Relaxed structures from a DFT study of interstitial Li at the Ga core of the Lomer edge dislocation in GaAs (F-43m)

They can include metastable forms and reference structures, such as a clean host or a free molecule. Learned potentials proposed many of the starting structures, and made any amorphous part.

The defect in the dipole's cell (As280Ga280Li, net moment 1 μB), relaxed in r2SCAN:
561
Lattice="19.9079 -20.1493 -2.0116 19.9108 20.1493 1.9971 0 0 16.0337" pbc="T T T"
Ga 19.941 -18.002 -0.009
As 22.034 -16.561 -0.01
As 18.075 -16.5 -0.007
Ga 24.432 -12.281 -0.012
Ga 20.444 -12.243 -0.008
Ga 16.546 -12.141 -0.007
Ga 12.631 -11.981 -0.005
As 26.51 -10.887 -0.012
As 18.532 -10.752 -0.008
As 22.457 -10.808 -0.009
As 10.615 -10.675 -0.005
As 14.638 -10.678 -0.006
Ga 8.63 -6.68 -0.004
Ga 12.601 -6.679 -0.006
Ga 16.501 -6.564 -0.005
Ga 20.377 -6.476 -0.009
Ga 24.39 -6.467 -0.01
Ga 28.48 -6.384 -0.011
Ga 32.572 -6.384 -0.012
As 10.615 -5.368 -0.01
As 6.727 -5.225 -0.004
As 14.503 -5.224 -0.006
As 18.361 -5.04 -0.009
As 22.326 -5.028 -0.009
As 26.366 -4.977 -0.009
As 34.685 -4.976 -0.014
As 30.526 -4.866 -0.011
Ga 9.399 -1.229 -0.01
Ga 11.833 -1.23 -0.009
Ga 5.536 -0.826 -0.008
Ga 15.694 -0.825 -0.012
Ga 1.529 -0.744 -0.002
Ga 19.703 -0.743 -0.009
Ga 23.738 -0.699 -0.008
Ga 37.314 -0.698 -0.015
Ga 27.809 -0.624 -0.011
Ga 33.241 -0.624 -0.012
As 19.549 -19.402 1.996
Ga 18.296 -15.089 1.997
Ga 22.253 -15.139 1.995
As 20.331 -13.664 1.996
As 24.341 -13.733 1.994
As 16.476 -13.517 1.997
Ga 18.534 -9.36 1.997
Ga 22.462 -9.363 1.995
Ga 26.505 -9.396 1.993
Ga 30.525 -9.399 1.993
Ga 10.615 -9.335 2
Ga 14.629 -9.335 1.998
As 8.605 -8.02 2
As 12.624 -8.019 1.998
As 16.579 -7.933 1.998
As 20.475 -7.9 1.996
As 24.471 -7.929 1.995
As 28.51 -7.882 1.993
Ga 10.615 -4.046 1.996
Ga 6.837 -3.871 2.004
Ga 14.394 -3.87 2.002
Ga 18.175 -3.632 1.996
Ga 22.142 -3.597 1.995
Ga 26.232 -3.519 1.995
Ga 34.819 -3.518 1.991
Ga 30.525 -3.367 1.993
As 8.793 -2.523 1.986
As 12.437 -2.523 1.988
As 5.113 -2.224 1.993
As 16.118 -2.223 1.989
As 20.056 -2.148 1.996
As 24.066 -2.118 1.997
As 36.986 -2.118 1.989
As 28.224 -2.018 1.994
As 32.826 -2.018 1.992
Ga 8.122 1.917 1.978
Ga 13.11 1.916 1.976
Ga 4.036 2.098 1.999
Ga 17.196 2.098 1.993
Ga 21.2 2.146 1.997
Ga 25.121 2.21 1.995
Ga 35.931 2.21 1.991
Ga 28.792 2.675 1.995
Ga 32.259 2.676 1.991
As 10.617 3.119 1.997
As 6.215 3.483 2.001
As 15.017 3.482 1.998
As 19.106 3.587 1.998
As 23.065 3.648 1.996
As 26.77 3.931 1.995
As 34.282 3.931 1.991
As 30.525 4.274 1.993
Ga 8.602 7.727 1.999
Ga 12.632 7.726 1.998
Ga 16.71 7.867 1.997
Ga 20.697 7.905 1.996
Ga 24.595 8.007 1.995
Ga 28.511 8.168 1.994
As 10.617 9.244 2
As 14.632 9.262 1.999
As 18.684 9.341 1.997
As 22.609 9.397 1.995
As 26.503 9.47 1.994
Ga 24.641 13.584 1.995
Ga 16.753 13.682 1.998
Ga 20.765 13.672 1.996
As 18.817 15.121 1.997
As 22.781 15.108 1.994
Ga 19.941 -18.002 4.001
As 22.034 -16.561 3.999
As 18.075 -16.5 4.001
Ga 24.432 -12.281 4
Ga 20.444 -12.244 4.001
Ga 16.546 -12.142 4.002
Ga 12.631 -11.981 4.003
As 26.51 -10.887 3.998
As 18.532 -10.752 4.001
As 22.457 -10.808 4
As 10.615 -10.675 4.004
As 14.638 -10.679 4.003
Ga 8.631 -6.683 4.005
Ga 12.6 -6.682 4.003
Ga 16.504 -6.567 4.003
Ga 20.378 -6.478 4
Ga 24.39 -6.468 3.999
Ga 28.48 -6.384 3.998
Ga 32.572 -6.384 3.997
As 10.615 -5.369 4.004
As 6.725 -5.231 4.005
As 14.505 -5.23 4.004
As 18.361 -5.041 4.001
As 22.326 -5.028 4
As 26.366 -4.977 3.999
As 34.685 -4.976 3.995
As 30.526 -4.866 3.997
Ga 9.368 -1.291 4.004
Ga 11.862 -1.289 4.004
Ga 5.508 -0.854 4.006
Ga 15.721 -0.852 4.002
Ga 1.527 -0.746 4.008
Ga 19.705 -0.746 4.001
Ga 23.738 -0.699 4.001
Ga 37.314 -0.698 3.993
Ga 27.809 -0.624 3.998
Ga 33.241 -0.624 3.996
As 7.739 0.533 4.006
As 13.491 0.533 4.003
As 3.67 0.699 4.008
As 17.561 0.699 4.001
As 21.592 0.746 4.001
As 25.619 0.829 3.999
As 35.433 0.829 3.995
Li 10.6 1.23 4.005
As 29.282 1.338 3.999
As 31.77 1.339 3.996
Ga 10.617 4.668 4.004
Ga 6.398 4.923 4.006
Ga 14.836 4.922 4.003
Ga 18.888 5.009 4.002
Ga 22.845 5.06 4
Ga 26.68 5.303 3.999
Ga 34.372 5.303 3.995
Ga 30.526 5.573 3.997
As 8.577 6.221 4.005
As 12.656 6.221 4.004
As 16.8 6.415 4.003
As 20.81 6.485 4.001
As 24.665 6.631 4
As 28.517 6.835 3.998
As 32.535 6.835 3.996
Ga 14.637 10.752 4.004
Ga 18.679 10.785 4.002
Ga 22.607 10.789 4
Ga 26.513 10.813 3.999
As 16.671 12.221 4.003
As 20.666 12.248 4.001
As 24.562 12.215 3.998
As 12.633 12.267 4.004
Ga 22.967 16.516 3.999
Ga 19.001 16.552 4.002
As 21.087 18 4
As 19.548 -19.402 6.005
Ga 18.296 -15.089 6.006
Ga 22.254 -15.139 6.005
As 20.331 -13.664 6.005
As 24.342 -13.735 6.004
As 16.476 -13.517 6.006
Ga 18.534 -9.36 6.006
Ga 22.462 -9.363 6.005
Ga 26.505 -9.396 6.003
Ga 30.525 -9.399 6.003
Ga 10.615 -9.336 6.009
Ga 14.629 -9.335 6.007
As 8.605 -8.02 6.011
As 12.624 -8.019 6.009
As 16.579 -7.933 6.007
As 20.475 -7.9 6.005
As 24.47 -7.929 6.003
As 28.51 -7.882 6.002
Ga 10.615 -4.046 6.012
Ga 6.837 -3.871 6.007
Ga 14.394 -3.87 6.005
Ga 18.175 -3.632 6.007
Ga 22.142 -3.597 6.004
Ga 26.232 -3.519 6.004
Ga 34.819 -3.518 5.999
Ga 30.525 -3.367 6.002
As 8.793 -2.522 6.022
As 12.437 -2.523 6.021
As 5.113 -2.224 6.02
As 16.118 -2.223 6.015
As 20.056 -2.148 6.006
As 24.066 -2.118 6.005
As 36.986 -2.118 5.998
As 28.224 -2.018 6.002
As 32.826 -2.018 6.001
Ga 8.122 1.917 6.033
Ga 13.111 1.916 6.03
Ga 4.036 2.098 6.016
Ga 17.196 2.098 6.009
Ga 21.2 2.146 6.006
Ga 25.121 2.21 6.004
Ga 35.931 2.21 5.999
Ga 28.792 2.675 6.003
Ga 32.259 2.676 6
As 10.617 3.119 6.011
As 6.215 3.483 6.011
As 15.017 3.483 6.008
As 19.106 3.587 6.007
As 23.065 3.648 6.004
As 26.77 3.931 6.003
As 34.282 3.932 5.999
As 30.525 4.274 6.001
Ga 8.602 7.727 6.01
Ga 12.632 7.726 6.01
Ga 16.709 7.867 6.009
Ga 20.697 7.905 6.005
Ga 24.595 8.006 6.004
Ga 28.511 8.167 6.002
As 10.617 9.244 6.009
As 14.632 9.262 6.009
As 18.684 9.341 6.006
As 22.609 9.397 6.004
As 26.503 9.469 6.003
Ga 24.637 13.581 6.003
Ga 16.753 13.682 6.007
Ga 20.763 13.671 6.005
As 18.816 15.121 6.006
As 22.78 15.107 6.004
Ga 19.944 -18.002 8.009
As 22.039 -16.563 8.008
As 18.077 -16.501 8.01
Ga 24.432 -12.282 8.008
Ga 20.444 -12.243 8.01
Ga 16.546 -12.142 8.01
Ga 12.631 -11.981 8.012
As 26.511 -10.889 8.005
As 18.532 -10.752 8.01
As 22.457 -10.808 8.009
As 10.615 -10.675 8.014
As 14.638 -10.678 8.012
Ga 8.63 -6.68 8.015
Ga 12.6 -6.679 8.013
Ga 16.501 -6.564 8.011
Ga 20.377 -6.476 8.009
Ga 24.39 -6.467 8.008
Ga 28.48 -6.384 8.007
Ga 32.572 -6.384 8.005
As 10.615 -5.368 8.018
As 6.727 -5.225 8.014
As 14.503 -5.224 8.012
As 18.361 -5.04 8.012
As 22.326 -5.028 8.009
As 26.366 -4.977 8.008
As 34.685 -4.976 8.003
As 30.526 -4.866 8.006
Ga 9.399 -1.229 8.018
Ga 11.833 -1.23 8.018
Ga 5.536 -0.825 8.021
Ga 15.695 -0.825 8.017
Ga 1.529 -0.744 8.017
Ga 19.703 -0.743 8.01
Ga 23.738 -0.698 8.01
Ga 37.314 -0.698 8.002
Ga 27.809 -0.624 8.006
Ga 33.241 -0.624 8.005
As 7.738 0.524 8.025
As 13.493 0.524 8.022
As 3.669 0.696 8.018
As 17.563 0.696 8.012
As 21.593 0.746 8.01
As 25.619 0.829 8.008
As 35.433 0.829 8.003
As 29.282 1.339 8.007
As 31.77 1.34 8.004
Ga 10.616 4.651 8.05
Ga 6.398 4.917 8.023
Ga 14.835 4.917 8.02
Ga 18.886 5.009 8.012
Ga 22.845 5.06 8.009
Ga 26.679 5.303 8.008
Ga 34.372 5.303 8.004
Ga 30.526 5.573 8.006
As 8.579 6.214 8.012
As 12.653 6.214 8.011
As 16.798 6.413 8.013
As 20.809 6.484 8.009
As 24.665 6.631 8.008
As 28.517 6.835 8.007
As 32.535 6.835 8.005
Ga 14.638 10.753 8.014
Ga 18.68 10.785 8.011
Ga 22.607 10.789 8.009
Ga 26.513 10.813 8.008
As 16.672 12.221 8.012
As 20.667 12.249 8.01
As 24.562 12.215 8.008
As 12.633 12.267 8.013
Ga 22.967 16.516 8.01
Ga 19.001 16.552 8.011
As 21.087 18 8.01
As 19.55 -19.402 10.013
Ga 18.296 -15.089 10.014
Ga 22.255 -15.139 10.012
As 20.331 -13.665 10.014
As 24.344 -13.737 10.011
As 16.476 -13.517 10.015
Ga 18.533 -9.358 10.014
Ga 22.462 -9.363 10.013
Ga 26.506 -9.398 10.01
Ga 30.525 -9.401 10.01
Ga 10.615 -9.334 10.017
Ga 14.628 -9.334 10.016
As 8.606 -8.018 10.019
As 12.624 -8.017 10.018
As 16.578 -7.931 10.015
As 20.474 -7.899 10.014
As 24.471 -7.929 10.012
As 28.51 -7.883 10.01
Ga 10.615 -4.028 10.018
Ga 6.842 -3.862 10.018
Ga 14.39 -3.861 10.016
Ga 18.171 -3.626 10.015
Ga 22.141 -3.596 10.012
Ga 26.232 -3.519 10.012
Ga 34.819 -3.518 10.008
Ga 30.525 -3.367 10.01
As 8.79 -2.51 10.017
As 12.44 -2.511 10.017
As 5.114 -2.217 10.022
As 16.117 -2.216 10.018
As 20.055 -2.148 10.014
As 24.066 -2.118 10.014
As 36.986 -2.117 10.006
As 28.224 -2.018 10.011
As 32.826 -2.018 10.009
Ga 8.174 1.915 10.024
Ga 13.058 1.915 10.021
Ga 4.046 2.1 10.022
Ga 17.186 2.1 10.016
Ga 21.197 2.147 10.014
Ga 25.12 2.21 10.012
Ga 35.932 2.21 10.008
Ga 28.791 2.676 10.012
Ga 32.259 2.676 10.008
As 10.616 3.099 10.023
As 6.235 3.47 10.021
As 14.997 3.469 10.018
As 19.101 3.585 10.016
As 23.063 3.648 10.013
As 26.769 3.931 10.012
As 34.282 3.931 10.008
As 30.525 4.274 10.01
Ga 8.602 7.722 10.02
Ga 12.632 7.721 10.019
Ga 16.71 7.866 10.017
Ga 20.697 7.905 10.014
Ga 24.595 8.007 10.013
Ga 28.511 8.168 10.011
As 10.617 9.241 10.017
As 14.631 9.26 10.016
As 18.684 9.34 10.015
As 22.609 9.397 10.013
As 26.503 9.469 10.012
Ga 24.641 13.585 10.011
Ga 16.753 13.682 10.016
Ga 20.765 13.672 10.015
As 18.817 15.121 10.015
As 22.781 15.108 10.015
Ga 19.944 -18.002 12.016
As 22.039 -16.563 12.015
As 18.077 -16.501 12.018
Ga 24.432 -12.282 12.014
Ga 20.444 -12.243 12.017
Ga 16.546 -12.141 12.018
Ga 12.631 -11.981 12.02
As 26.511 -10.889 12.015
As 18.532 -10.751 12.018
As 22.457 -10.808 12.016
As 10.615 -10.675 12.021
As 14.638 -10.679 12.019
Ga 8.632 -6.675 12.022
Ga 12.599 -6.674 12.02
Ga 16.5 -6.562 12.019
Ga 20.376 -6.475 12.017
Ga 24.39 -6.467 12.015
Ga 28.48 -6.384 12.014
Ga 32.572 -6.384 12.013
As 10.615 -5.361 12.021
As 6.727 -5.223 12.022
As 14.504 -5.222 12.02
As 18.36 -5.039 12.018
As 22.326 -5.028 12.016
As 26.366 -4.977 12.016
As 34.685 -4.976 12.011
As 30.526 -4.866 12.014
Ga 9.399 -1.234 12.021
Ga 11.833 -1.234 12.021
Ga 5.544 -0.822 12.023
Ga 15.686 -0.821 12.019
Ga 1.532 -0.742 12.025
Ga 19.7 -0.742 12.018
Ga 23.737 -0.698 12.018
Ga 37.315 -0.697 12.01
Ga 27.809 -0.624 12.015
Ga 33.241 -0.624 12.013
As 7.746 0.528 12.022
As 13.485 0.529 12.02
As 3.672 0.696 12.025
As 17.559 0.696 12.018
As 21.591 0.746 12.018
As 25.619 0.829 12.016
As 35.433 0.829 12.012
As 29.282 1.339 12.016
As 31.77 1.339 12.012
Ga 10.617 4.64 12.021
Ga 6.401 4.916 12.023
Ga 14.832 4.915 12.02
Ga 18.886 5.009 12.019
Ga 22.844 5.06 12.017
Ga 26.679 5.303 12.016
Ga 34.373 5.303 12.012
Ga 30.526 5.573 12.014
As 8.582 6.213 12.022
As 12.651 6.213 12.021
As 16.797 6.411 12.02
As 20.809 6.484 12.018
As 24.665 6.631 12.017
As 28.517 6.835 12.015
As 32.535 6.835 12.013
Ga 14.637 10.751 12.021
Ga 18.68 10.786 12.019
Ga 22.609 10.791 12.017
Ga 26.513 10.814 12.016
As 16.671 12.22 12.02
As 20.667 12.249 12.018
As 24.563 12.217 12.016
As 12.632 12.266 12.021
Ga 22.972 16.522 12.018
Ga 19.002 16.553 12.019
As 21.087 18.001 12.018
As 19.548 -19.402 14.021
Ga 18.296 -15.089 14.022
Ga 22.254 -15.139 14.018
As 20.331 -13.664 14.021
As 24.343 -13.735 14.018
As 16.476 -13.517 14.023
Ga 18.533 -9.358 14.022
Ga 22.462 -9.363 14.02
Ga 26.505 -9.396 14.017
Ga 30.525 -9.399 14.017
Ga 10.615 -9.334 14.025
Ga 14.628 -9.334 14.023
As 8.606 -8.018 14.025
As 12.624 -8.017 14.023
As 16.578 -7.931 14.023
As 20.474 -7.899 14.021
As 24.47 -7.928 14.02
As 28.51 -7.882 14.018
Ga 10.615 -4.028 14.024
Ga 6.842 -3.862 14.026
Ga 14.39 -3.861 14.025
Ga 18.17 -3.626 14.021
Ga 22.141 -3.596 14.02
Ga 26.232 -3.519 14.02
Ga 34.819 -3.518 14.016
Ga 30.525 -3.367 14.018
As 8.79 -2.51 14.025
As 12.44 -2.511 14.026
As 5.114 -2.218 14.024
As 16.117 -2.216 14.02
As 20.055 -2.148 14.021
As 24.066 -2.118 14.022
As 36.986 -2.117 14.014
As 28.224 -2.018 14.019
As 32.826 -2.018 14.017
Ga 8.174 1.916 14.021
Ga 13.058 1.915 14.018
Ga 4.046 2.1 14.027
Ga 17.186 2.1 14.02
Ga 21.197 2.147 14.022
Ga 25.12 2.21 14.02
Ga 35.932 2.21 14.016
Ga 28.791 2.675 14.02
Ga 32.259 2.676 14.016
As 10.616 3.099 14.019
As 6.235 3.47 14.025
As 14.997 3.469 14.022
As 19.101 3.585 14.023
As 23.063 3.648 14.021
As 26.769 3.931 14.02
As 34.282 3.931 14.016
As 30.525 4.274 14.018
Ga 8.602 7.722 14.023
Ga 12.632 7.722 14.022
Ga 16.71 7.866 14.023
Ga 20.697 7.906 14.021
Ga 24.595 8.007 14.021
Ga 28.511 8.168 14.019
As 10.617 9.241 14.025
As 14.631 9.26 14.025
As 18.684 9.34 14.022
As 22.609 9.397 14.021
As 26.503 9.469 14.02
Ga 24.642 13.586 14.02
Ga 16.753 13.682 14.023
Ga 20.766 13.673 14.022
As 18.817 15.121 14.023
As 22.782 15.109 14.021
As 7.738 0.524 16.02
As 13.492 0.525 16.018
As 3.668 0.696 16.031
As 17.563 0.696 16.024
As 21.593 0.746 16.026
As 25.619 0.829 16.024
As 35.433 0.829 16.02
As 29.282 1.338 16.024
As 31.77 1.339 16.021
Ga 10.616 4.651 15.992
Ga 6.398 4.917 16.023
Ga 14.835 4.916 16.02
Ga 18.887 5.009 16.026
Ga 22.844 5.06 16.025
Ga 26.679 5.303 16.024
Ga 34.373 5.303 16.02
Ga 30.526 5.573 16.022
As 8.579 6.214 16.031
As 12.653 6.214 16.03
As 16.798 6.413 16.027
As 20.809 6.484 16.026
As 24.665 6.631 16.025
As 28.517 6.835 16.023
As 32.535 6.835 16.021
Ga 14.638 10.753 16.028
Ga 18.68 10.786 16.026
Ga 22.609 10.79 16.025
Ga 26.513 10.814 16.024
As 16.672 12.221 16.027
As 20.667 12.249 16.026
As 24.563 12.217 16.024
As 12.633 12.267 16.029
Ga 22.972 16.522 16.024
Ga 19.002 16.553 16.027
As 21.087 18.001 16.025
